Computed values

optPBE-vdW predicts that the (100) surface plane of Au2Mg3Zn2 (Cmmm) (film thickness 10.1 Å) has a vacuum work function of 4.08 eV. HSE06 gives As2CaO8Zr (C2/m) an electron band mass of 0.85 m_e. HSE06 gives the (101) surface plane of Rh3Si (I4/mcm) (film thickness 10.8 Å) a D(E) averaged from about 0.2 eV below to about 0.2 eV above E_F of 0.559 states/eV per atom. PET-MAD-S 1.6 (machine-learned potential) predicts that Ag2Mg4Sr (P4_2/mnm) has an elastic modulus C44 of 29.88 GPa, a Hill-averaged Poisson ratio of 0.287, a longitudinal sound velocity v_l (polycrystalline) of 4.217 km/s, a transverse wave speed c_T in a polycrystalline solid of 2.305 km/s and a Debye temperature from elastic constants of 266.4 K. optB88-vdW predicts that Pd4SiP (I41/amd) has a computed energy band gap of 0.00 eV. HSE06 gives the (100) surface plane of InPtRhSc (I-4m2) (film thickness 8.5 Å) a D(E) averaged from about 0.2 eV below to about 0.2 eV above E_F of 0.292 states/eV per atom. PBEsol predicts that the (001) surface of rock-salt KBr (Fm-3m) (13.1 Å film) has a fraction of incident light absorbed by the unsupported film at 589 nm of 0.000 % and a fraction of incident light absorbed by the unsupported film at 193 nm of 11.61 %. AM05 gives the (11-20) surface plane of BiC2GeHf4 (P-6m2) (film thickness 5.0 Å) a D(E) averaged from about 0.2 eV below to about 0.2 eV above E_F of 0.624 states/eV per atom. HSE06 predicts that Cs substituting for Rb in vacancy-ordered double perovskite Rb2PtCl6 (Fm-3m) (1 in 8) has a computed widest band gap in the vicinity of the Fermi level of 3.286 eV and a computed E_LUMO − E_HOMO of 3.286 eV. r2SCAN+SOC predicts that the neutral Ta(Sn) defect in CoSn2Ta6 (P31m) (periodic cell with 27 atoms) has a D(E) averaged from about 0.4 eV below to about 0.4 eV above E_F of 0.646 states/eV per atom. HSE06 predicts that the (010) surface plane of BiSe4Tl5 (C2/m) (film thickness 4.3 Å) has an electron affinity χ of 2.56 eV. HSE06 gives the Ni(Co) defect in CoCr2GaO6 (R3) (doped with 25% nickel) a computed widest band gap in the vicinity of the Fermi level of 2.391 eV, a computed E_LUMO − E_HOMO of 0.438 eV, a cell spin magnetic moment of 25 Bohr magnetons and a maximum local spin moment of 2.882 Bohr magnetons. r²SCAN gives KRbS (Pnma) a volume per atom of 32.5 A^3/atom. HSE06 predicts that BiO14Sb7 (P1) has a computed energy band gap of 3.62 eV. PBEsol+D3(BJ) predicts that the neutral V(Si) defect in zinc metasilicate (R32) (periodic cell with 40 atoms) has a computed widest band gap in the vicinity of the Fermi level of 3.482 eV and a computed E_LUMO − E_HOMO of 0.000 eV. N12-SX gives an atomically thin sheet of Mo2S3Se (Pmc2_1) (4-layer-thick film) (remark: doubtful) an E_vac − E_VBM of 6.07 eV.